First-principles data

| Compound | Symmetry | Method | v_t (polycrystal) [km s⁻¹] | Elastic Debye temperature θ_D [K] |
|---|---|---|---|---|
| Ga3Li2NaS3Se3 | P31m, #157 | MACE-MPA-0 (machine-learned potential) | 2.204 | 275.0 |
| Hg3CdZn2S3Te3 | Cm, #8 | Stillinger-Weber (force field) | 1.891 | 209.4 |
| L10 PdAg | P4/mmm, #123 | EAM (force field) | 1.875 | 251.4 |
| HfZrSnGeO8 | Pm | SevenNet-l3i5 (machine-learned potential) | 3.687 | 534.0 |
| Mg6SiSnGe | Imm2 | PBEsol | 3.621 | 420.4 |
| LiNa3H8O4Cl4 | C2/m, #12 | PBE | 2.534 | 349.9 |
| Zr2PtNi | Amm2 | PBEsol | 2.152 | 277.8 |
| InAlSc8N10 | P2/m, #10 | LDA | 5.654 | 842.5 |
| Zn3CdMg2O6 | Cm, #8 | PBEsol | 2.686 | 389.1 |
| SnGaInCd3O8 | Cm, #8 | MACE-MPA-0 (machine-learned potential) | 2.287 | 318.1 |
| WMoPb2O8 | I-4, #82 | PET-OMat-S (machine-learned potential) | 1.773 | 237.1 |
| Y3Au3Se4S2 | R3, #146 | PET-OMat-S (machine-learned potential) | 1.413 | 158.2 |
| Pd2TeSe3 | P21 | MACE-MPA-0 (machine-learned potential) | 1.726 | 207.2 |
| Cd4TeSSe2 | Cm | PBE | 1.661 | 178.2 |
| Sn3GeS6Se2 | C2/m, #12 | PET-OMAD-S (machine-learned potential) | 2.373 | 276.4 |
| Tl2Ga2Te3Se | Fmm2 | PBEsol | 1.464 | 158.7 |